DFT results

Compound  Symmetry  Case  Theory  Remark  Result
VIr3  Pm-3m  Ga substituting for Ir, 1 in 24  r2SCAN  -  lattice constant a 3.811 Å; mean distance from the doped site to its 12 nearest neighbours 2.722 Å; change in volume per atom 0.123 %
Fe6Pd3PtNi4  P1  -  PBEsol  -  mean distance from Pd to its 12 nearest neighbours 2.591 Å
(11-20)-oriented Bi2Sb2Te3 surface  No. 166  4.4 Å thick layer  LDA  -  computed band gap 0.00 eV
(100)-oriented NbW4 surface  No. 12  13.0 Å thick layer  PBEsol  -  work function 4.43 eV
Sr2Pt4CuAl3  No. 115  In-on-Al substitution (4-fold site), site fraction 1/12  PET-OMAD-S (machine-learned potential)  -  substitution energy 0.57 eV
Re2Pd5Cu  No. 139  -  PBEsol  -  volume 14.1 Å³/atom
(110)-oriented Ti2CrAg surface  No. 123  8.5 Å thick layer  PBEsol  -  surface energy 2.07 J/m2
SnSi4C3Ge2  No. 44  two-dimensional (2D) nanosheet, thickness 1 layer  r2SCAN  doubtful: differences from other cells or methods may come from unequal k-meshes, smearings or other settings  density of states within about 0.2 eV of the Fermi level 0.149 states/eV per atom
AgAl7  P4/mmm  neutral Al vacancy (site 1 of 4), 32-atom cell, Al-rich  HSE06  doubtful: it includes the strain energy of another functional's geometry  formation energy 0.69 eV
SrRhGa3  No. 107  -  HSEsol  -  computed band gap 0.00 eV
ZrV2Ga4  I4/mmm  (101) surface, 12.0 Å film  PBEsol  -  surface energy 1.75 J/m2
(100)-oriented YMn2PN surface  No. 63  7.1 Å thick layer  LDA  -  work function 3.72 eV